DFT results

Within DFT-r2SCAN, Sc3Ca on amorphous Al2O3 (remark: a learned potential made the glass) is found to have a work function of the separated electrode of 2.90 eV and a work of adhesion Wad for rigid separation of 3.71 J/m².
CrB(010) on Ca₄Sb₂O(001) was studied in r2SCAN+rVV10 with HSE06 band edges (remark: this method failed a lab check: a barrier's change between two metals on one substrate), where its Ec − EF at the interface equals 0.339 eV and its EF − Ev at the interface equals 1.03 eV.
Within r2SCAN+rVV10 with HSE06 band edges, the SiC(110) [F4̄3m]/SrN₂O₆(110) heterointerface is found to have a band offset VBM(SiC) − VBM(SrN₂O₆) of 3.81 eV and a band offset CBM(SiC) − CBM(SrN₂O₆) of 0.256 eV.
the AgGaTe₂(101)/CdTe(110) heterointerface was studied in r2SCAN+rVV10 with HSE06 band edges, where its band offset VBM(AgGaTe₂) − VBM(CdTe) equals 0.259 eV and its band offset CBM(AgGaTe₂) − CBM(CdTe) equals 0.0263 eV.
the ZnO/Mg₀.₁₈₇₅Zn₀.₈₁₂₅O heterojunction, pseudomorphic on In₀.₃₇₅Al₀.₆₂₅N(0001) was studied in HSE06+SOC, where its band offset CBM(Mg₀.₁₈₇₅Zn₀.₈₁₂₅O) − CBM(ZnO) equals 0.245 eV, its calculated Eg(ZnO) equals 2.48 eV and its calculated Eg(Mg₀.₁₈₇₅Zn₀.₈₁₂₅O) equals 2.87 eV.
P42/mnm TiO2(110) on F-43m TbNiSb(110) was studied in r2SCAN+rVV10, where its work of separation equals 1.58 J/m², its smallest cross-interface atomic separation equals 2.13 Å and its potential step due to the interface dipole equals 1.10 eV.
the InAs₀.₂₅P₀.₇₅/In₀.₆₈₇₅Al₀.₁₈₇₅Ga₀.₁₂₅As₀.₀₆₂₅P₀.₉₃₇₅ heterojunction, pseudomorphic on InAs₀.₂₅P₀.₇₅(001) was studied in HSE06+SOC, where its band offset CBM(In₀.₆₈₇₅Al₀.₁₈₇₅Ga₀.₁₂₅As₀.₀₆₂₅P₀.₉₃₇₅) − CBM(InAs₀.₂₅P₀.₇₅) equals 0.334 eV, its band offset VBM(InAs₀.₂₅P₀.₇₅) − VBM(In₀.₆₈₇₅Al₀.₁₈₇₅Ga₀.₁₂₅As₀.₀₆₂₅P₀.₉₃₇₅) equals 0.0616 eV, its calculated Eg(InAs₀.₂₅P₀.₇₅) equals 1.08 eV and its calculated Eg(In₀.₆₈₇₅Al₀.₁₈₇₅Ga₀.₁₂₅As₀.₀₆₂₅P₀.₉₃₇₅) equals 1.48 eV.
Within r2SCAN+rVV10 with HSE06 band edges, LaSe(100) on cubic HfO₂(111) (remark: this method failed a lab check: a barrier's change between two metals on one substrate) is found to have an Ec − EF at the interface of 0.291 eV and an EF − Ev at the interface of 5.14 eV.